We ran DD-r²SCAN on arsenic at a substitutional site adjacent to the chlorine interstitial in Si (total magnetic moment 1 μB for q = +1 and 0 μB for q = 0, metastable configuration at q = 0) (remark: one charge is never the lowest (negative U); one vibration describes it poorly; such barriers missed their lab check, and real ones can be far lower) and found that its Marcus capture barrier (electron capture at charge +1) is 0.01 eV.

When germanium incorporated on the silicon sublattice adjacent to the hydrogen interstitial in β-Si3N4 (total magnetic moment 0 μB for q = +1 and 1 μB for q = 0) is calculated with HISS (remark: it has rearranged away from the named sites; one charge is never the lowest (negative U); one vibration describes it poorly; from an extrapolated curve; such barriers missed their lab check, and real ones can be far lower), the Marcus capture barrier (electron capture at charge +1) is 0.07 eV and the Marcus capture barrier (hole capture at charge 0) is 0.09 eV.

When copper incorporated on the zirconium sublattice in m-ZrO2 (total magnetic moment 1 μB for q = 0 and 0 μB for q = -1) is calculated with r²SCAN (remark: the spin is unsure; from an extrapolated curve; such barriers missed their lab check, and real ones can be far lower), the Marcus capture barrier (electron capture at charge 0) is 1.61 eV.

When rhodium incorporated on the indium sublattice in cubic In2O3 (6-fold O-coordinated In site, mean distance 2.18 Å, total magnetic moment 2 μB for q = +2 and 1 μB for q = +1) is calculated with HSE (remark: the carrier changes its orbital on the way; the host also self-traps holes; such barriers missed their lab check, and real ones can be far lower), the Marcus capture barrier (hole capture at charge +1) is 0.03 eV.

We ran HISS on gallium incorporated on the titanium sublattice in rutile TiO2 (P42/mnm) (total magnetic moment 1 μB for q = 0 and 0 μB for q = -1) (remark: depends on the cell's size; from an extrapolated curve; such barriers missed their lab check, and real ones can be far lower) and found that its Marcus capture barrier (electron capture at charge 0) is 0.48 eV.

When magnesium incorporated on the gallium sublattice adjacent to a vacant gallium site in GaN (total magnetic moment 3 μB for q = -1 and 2 μB for q = -2) is calculated with r²SCAN (remark: the spin is unsure; the pair isn't bound at some charges; such barriers missed their lab check, and real ones can be far lower), the Marcus capture barrier (electron capture at charge -1) is 0.38 eV and the Marcus capture barrier (hole capture at charge -2) is 0.51 eV.

When scandium incorporated on the silicon sublattice in zincblende SiC (total magnetic moment 0 μB for q = +1 and 1 μB for q = 0) is calculated with HISS (remark: the spin is unsure; may be a broken-symmetry spin state; other motions may carry the capture; such barriers missed their lab check, and real ones can be far lower), the Marcus capture barrier (electron capture at charge +1) is 1.83 eV.

When an arsenic self-interstitial in GaAs (total magnetic moment 1 μB for q = 0 and 0 μB for q = -1, metastable configuration at q = 0) is calculated with HSE (remark: other motions may carry the capture; such barriers missed their lab check, and real ones can be far lower), the Marcus capture barrier (electron capture at charge 0) is 0.01 eV.